Crystal & Symmetry & Theory & Remark & net magnetic moment μ [Bohr magnetons per atom] \\
\hline
Ca5CAs2 & P2_1/c & r²SCAN+rVV10 & - & 0.00 \\
La2NbAg & P2/c & r²SCAN & the magnetic order is undecided & 0.29 \\
NaBaCd2GeBi & P2_1/m & r²SCAN+rVV10 & - & 0.00 \\
MgZnScAlS5 & P21/m & optB86b-vdW & - & 0.00 \\
RhAg2SiSe5 & C2/m & r²SCAN+rVV10 & - & 0.00 \\
Ga9As8N & P1 & r²SCAN & - & 0.00 \\
HfInAg3O5 & P31m & r²SCAN+rVV10 & - & 0.00 \\
CoMg2O4 & P4_122 & r²SCAN+U & - & 0.00 \\